At the r2SCAN on r2SCAN+rVV10 geometries level, a free-standing (100) slab of tetragonal (P42/nmc) Hf<sub>0.5</sub>Zr<sub>0.5</sub>O<sub>2</sub> with 8 cation layers (indexed on a 3.6 × 3.6 × 5.2 Å cell, Hf and Zr in alternate planes, with 5 H2O taken up on each face per 37 Å² cell) (remark: not checked against measurements; it may have no barrier to the lower form; some molecules are loosely bound and turn easily; sensitive to the arrangement of H; only metastable) shows a magnitude of the vacuum-level step across the film of 0.02 eV.

According to HISS, the C<sub>Al</sub> defect in alpha-Al<sub>2</sub>O<sub>3</sub> (net spin 1 μB at charge +2 and 0 μB at charge +1) (remark: this method missed its lab check) has a charge-state transition level (2+/1+) referenced to the VBM of 1.14 eV and a charge-state transition level (2+/1+) under the CBM of 8.31 eV.

According to LAK with a full core hole on r2SCAN geometries, an O atom (neighbours Zn at 2.08 Å (which has 4 O), In at 2.18 Å (5 O), In at 2.20 Å (6 O), In at 2.35 Å (6 O)) in amorphous In-Zn mixed oxide with a molar In-to-Zn ratio of 5:1 (defect-free, quenched sample 2, 1 eV broadening, energy scale calibrated to ZnO's measured peak) (remark: not checked against measurements; a learned potential made the glass) has an O K-edge absorption cross section at the 1st of 2 peaks of 0.82 Mb and an oxygen K-edge photoabsorption cross section at peak 2 of 2 of 1.04 Mb.

According to DFT (PBEsol), the band of the wag of NH2 bonded to two Mo (mixed with the twist of NH2 bonded to two Mo; the higher in wavenumber of 2 such; one mode per cell) at the reacting site after the step N2H4 → NH2* + NH2* (N2H4 dissociates at its N-N bond) on adsorbate-free Mo(110) (1.1 nm² cell) (remark: such values missed their lab check in r2SCAN+rVV10; the product may have lower forms) has a harmonic wavenumber of 744 cm⁻¹.

At the r2SCAN on HSE06 geometries level, Ru on Ge's site in diamond-cubic Ge (Fd-3m) (at the measured lattice, charge -1, spin 1/2, about C3v symmetry, nucleus: Ge with 4 Ge at 2.45 Å, 6.23 Å from the atom with the most spin, mean of 3 alike) (remark: sensitive to the k-mesh) shows a site spin magnetisation (Voronoi-cell integration) of 0.024 electrons.

According to hybrid DFT (HSE06), a Sc-for-Si substitution neighboring a vanadium-for-Si substitution in 4H-SiC (P6<sub>3</sub>mc, No. 186) (in its lowest form at each charge) (remark: not checked against measurements) has an algebraically smallest eigenvalue of P<sub>ij</sub>, the elastic dipole tensor, in the -1 charge state with E<sub>F</sub> at the valence-band edge (positive if the crystal expands) of 17.3 eV, an elastic dipole P<sub>mid</sub> (intermediate eigenvalue, positive for outward expansion of the crystal), charge -1, E<sub>F</sub> = VBM of 18.6 eV and a largest eigenvalue of the defect force-dipole tensor at charge -1, with the Fermi level at the valence band edge (positive when the defect expands the lattice) of 22.9 eV.

According to r2SCAN+rVV10//rev-vdW-DF2, the reaction Cu(Cp)* + O* → Cu(cyclo[CCHCHCHCH])* + OH* on Cu(111) (remark: the same calculation in rev-vdW-DF2 missed its lab check) has a ΔE‡ from the separately adsorbed reactants of 1.07 eV.

According to r2SCAN+rVV10, the reaction GeH4(g) + H* → GeH3* + H2(g) (exchange with a surface group; the molecule's H atom bonds to the surface group's H atom, and the rest of the molecule stays on the surface) at a surface In atom on H-covered InN(0001) (H on three top atoms in four, 1.30 nm² cell) has a ZPE contribution to the surface reaction barrier E<sub>a</sub>, referenced to the adsorbed reactant of -0.06 eV, a ΔZPE of the transition state relative to the separated reactants of -0.04 eV, a zero-point vibrational contribution to ΔE<sub>ads</sub> in the pre-reaction state of 0.01 eV and a change in zero-point energy from the separated reactants to the separated products of -0.08 eV.

At the ωB97M-V/SMD//B3LYP-D4 level, HF-mediated Ge–O bond scission in the SiGe model cluster GeH<sub>2</sub>(SiH<sub>3</sub>)-OH in water (3 further explicit waters, etchant at 1 mol/L, associative path) (remark: this method missed its lab check) shows a Gibbs free energy change for forming the intermediate adduct from the separated reactants at 25 °C of 7.6 kJ mol⁻¹ and a ΔG<sub>PC</sub> relative to isolated reactants (T = 25 °C) of 9.1 kJ mol⁻¹.

According to ωB97M-V/SMD//B3LYP-D4, H<sub>3</sub>PO<sub>4</sub>-mediated Si–O bond scission in the SiO<sub>2</sub> model cluster SiF<sub>3</sub>-OSiF<sub>3</sub> in water (3 further explicit waters, etchant at 1 mol/L, associative path) (remark: this method missed its lab check) has a ΔG<sub>PC</sub> relative to isolated reactants (T = 25 °C) of 18.5 kJ mol⁻¹.

According to PBEsol ΔSCF on r2SCAN+rVV10 geometries, a surface Ti atom (bonded to 5 O, and to Cl of the adsorbate; 0.8 Å below the adsorbate-free surface's top heavy atom; one of 3 alike) beside intact adsorbed ZrCl4 on pristine (101) facet of anatase TiO<sub>2</sub> (coverage 0.86 per nm²) (remark: its lab check passed, but had no case like this; its calibration, in a metal, may not carry over; less sure, as electrons probably drifted into a level that the hole pulls down; less sure for a transition metal in a compound) has an E<sub>B</sub>(Ti 2p3/2) (adsorbate-free surface E<sub>vac</sub> = 0, calibrated to one experimental line) of 462.95 eV.

According to DFT (PBEsol), the band of the umbrella of CH3 bonded to Si (3 modes per cell) at the reacting site after the step SiMe3Cl → SiMe3* + Cl* on bare TiN(100) (1.2 nm² cell) (remark: such values missed their lab check in r2SCAN+rVV10; the product may have lower forms) has a harmonic band position averaged over modes with intensities as weights of 1241 cm⁻¹.

At the DFT (r2SCAN) level, an In atom (bonded to 5 O; to 6 O without the defect; 2.20 Å from the defect) at an O vacancy (charge 0; the missing O was bonded to 1 In and 3 Zn; nearest metals Zn at 1.8 Å, Zn at 1.9 Å, In at 2.2 Å, Zn at 2.8 Å and Zn at 3.4 Å) in amorphous In-Zn mixed oxide with a molar In-to-Zn ratio of 1:3 (remark: not checked against measurements; a learned potential made the glass; with the core hole its sign may differ) shows an initial-state contribution to the In 1s binding energy shift from the average over In atoms in the defect-free film of 0.07 eV and a ΔE<sub>B</sub>(In 1s, initial state) with respect to the same site in the defect-free cell of 0.44 eV.

At the DFT (r2SCAN) level, an In atom (bonded to 5 O; 2.94 Å from the defect) at interstitial H (charge +1; as a hydroxyl; nearest metals Zn at 2.3 Å, Zn at 2.4 Å, Zn at 2.5 Å, Ga at 2.6 Å and In at 2.9 Å) in amorphous InGaZnO<sub>4</sub> generated with a cooling rate of 3 K/ps (remark: such values missed their lab check, which had only other elements; a learned potential made the glass; includes a lasting rearrangement of the glass) shows a nuclear quadrupole interaction constant C_Q(¹¹⁵In) of 374 MHz and a quadrupole asymmetry parameter η of 0.51.

At the DFT (r2SCAN) level, diffusion of the Si vacancy along the coincidence interface of Si-terminated CoSi2(111) with Ru(0001) (matched at 7:13 surface cells, rotated by 5.2°, Ru strained by 2% and 2%) (remark: this method missed its lab check; an idealized interface) shows a migration barrier in the easiest direction minus the bulk's, plus the segregation energy of -0.89 eV.

According to HSE06 on r2SCAN geometries, an O atom (bonded to 2 In and 1 Ga at 1.80 to 2.16 Å) in amorphous In-Ga mixed oxide with a molar In-to-Ga ratio of 1:2 (defect-free, quenched sample 4) (remark: such values missed their lab check; a learned potential made the glass) has a ¹⁷O quadrupolar coupling constant C_Q of 4.53 MHz.

At the r2SCAN + transition-state theory with a kT/h prefactor level, a Si•(Si₂Ge) dangling bond near the SiO<sub>2</sub>/Si<sub>0.5</sub>Ge<sub>0.5</sub>(001) interface with the Si<sub>0.5</sub>Ge<sub>0.5</sub> held to the Si in-plane lattice (0.8 Å into the Si0.5Ge0.5 from interface 2, total charge 0, reaction: Si-H + HF → Si-F + H2) (remark: one path at one site in one model; the reactants have a lower arrangement; not checked against measurements) shows a log10 of the ZPE-corrected forward rate constant in s⁻¹ at 125 °C of -3.3 and a log10 of the ZPE-corrected forward rate constant in s⁻¹ at 400 °C of 3.6.

At the DFT (r2SCAN) level, interstitial O near the interface of amorphous Al2O3 on bixbyite In2O3(001) (2.7 Å into the amorphous Al2O3 from interface 2, bonded to 1 Al + 1 In + 1 O at charge +2, bonded to 3 Al at charge -2) (remark: one site in one model; the glass itself may hold the carrier; not converged with the cell's size; its depth differs with its charge; the same calculation in HSE06 missed its lab check) shows an ε(+2/0) − E<sub>VBM</sub> of bixbyite In<sub>2</sub>O<sub>3</sub> of 0.54 eV.

According to transition-state theory on r2SCAN+rVV10, the reaction Si-CH3 + H2S → Si-SH + CH4 of one molecule with one Si-CH3 bond in hydrogenated a-SiC containing 42 atom % H (Si<sub>40</sub>C<sub>44</sub>H<sub>60</sub> supercell) (at one 1.87 Å bond picked for a low transition state, with the attacked Si bonded to 1 H and 3 C, and the leaving C to 3 H and 1 Si at angles of 107°, 112° and 114° to the bond) (remark: not checked against measurements; the glass is a bond-switching model; may be several orders of magnitude too high; no tunnelling or back reaction) has a log₁₀ k (k in s⁻¹, from the reactant complex, 25 °C) of -18.6 and a log₁₀ k<sub>eff</sub> (effective rate per bond in s⁻¹, equilibrium with 1 bar gas, 25 °C) of -26.9.

At the RPBE//rev-vdW-DF2 level, NO* -> N* + O* on HfN(100) terminated by both Hf and N (remark: the path may rise further; only an estimate, as no saddle converged) shows an activation barrier relative to the adsorbed reactant of 0.29 eV.

At the B2GP-PLYP-D3(BJ)//ωB97X-D3(BJ) level, the gas-phase dissociative ionization e⁻ + NbF4(OiPr) → NbF3(OiPr)⁺ + F + 2 e⁻ (remark: not checked against measurements) shows a reaction threshold energy from thermochemistry at 0 K of 12.16 eV.

At the HSE06 on r2SCAN geometries level, heavily Cd-doped Si<sub>3</sub>Ge (P-4m2) with 2.08% substitution on the Si sublattice (7.5×10²⁰ cm⁻³) (ordered alloy, periodic array of neutral dopants, site beside 2 Si and 2 Ge, at the undoped r2SCAN lattice, site symmetry mm2, no spin-orbit coupling) (remark: not checked against measurements; another form is close in energy, and other methods may prefer it) shows a shift on doping of the fourth-lowest level into which the valence band edge splits of 0.479 eV and a spectral weight of the fourth-lowest level into which the valence band edge splits of 32 %.

According to hybrid DFT (HSE06), interstitial O near the interface of amorphous ZrO2 on amorphous Al2O3 (2.7 Å into the amorphous Al2O3 from interface 1, bonded to 1 Al + 1 O at charge +2, bonded to 2 Al + 1 Zr at charge -2) (remark: one site in one model; not converged with the cell's size; its depth differs with its charge; this method missed its lab check) has a (0/-1) charge transition level above the a-ZrO<sub>2</sub> VBM of 1.61 eV, a thermodynamic transition level (0/-1), energy below the conduction band minimum of amorphous ZrO<sub>2</sub> of 3.45 eV, a (0/-1) charge transition level above the a-Al<sub>2</sub>O<sub>3</sub> VBM of 1.57 eV, a thermodynamic transition level (0/-1), energy below the conduction band minimum of amorphous Al<sub>2</sub>O<sub>3</sub> of 3.87 eV, a (-1/-2) charge transition level above the a-ZrO<sub>2</sub> VBM of 1.68 eV and a thermodynamic transition level (-1/-2), energy below the conduction band minimum of amorphous ZrO<sub>2</sub> of 3.39 eV.

At the DFT (r2SCAN) level, an O atom (bonded to 3 In and 1 Ga; 3.36 Å from the defect) at an O vacancy holding one H (charge -1; as H on metal; the missing O was bonded to 2 In and 2 Zn; nearest metals In at 1.7 Å, In at 2.1 Å, Zn at 2.3 Å, Zn at 2.3 Å and In at 3.2 Å) in amorphous mixed oxide of indium, gallium and zinc in the atomic proportions 4:2:3 (remark: not checked against measurements; a learned potential made the glass; metals trap two of the electrons, and in HSE06 such forms are almost never as stable as charge +1; without the cell's charged background, about 0.2 eV higher per unit of positive charge; with the core hole its sign may differ) shows an initial-state contribution to the O 1s binding energy shift from the average over O atoms in the defect-free film of 0.16 eV and a ΔE<sub>B</sub>(O 1s, initial state) with respect to the same site in the defect-free cell of -0.20 eV.